According to r²SCAN+U, RaSrBiFeO6 in F-43m has an electron DOS effective mass of 0.24 m_0, a CB effective density of states at room temperature of 3e+18 per cm³, a gap to the next-higher conduction band in the same spin channel of 1.39 eV, an effective hole mass of 0.68 m_0, a DOS effective mass m*_DOS (holes) of 1.8 m_0 and an effective valence band density of states (300 K) of 5.9e+19 per cm³.